Calculated properties

amorphous InGaZnO4, O atom (bonded to 2 In, 1 Ga and 1 Zn; 3.21 Å from the defect) at an O vacancy (charge 0; the missing O was bonded to 1 In, 1 Ga and 1 Zn; nearest metals In at 1.8 Å, Zn at 1.9 Å, Ga at 2.3 Å, In at 2.9 Å and In at 3.5 Å); HSE06 on r2SCAN geometries (remark: such values missed their lab check; a learned potential made the glass); quadrupole coupling C_Q of ¹⁷O: -2.76 MHz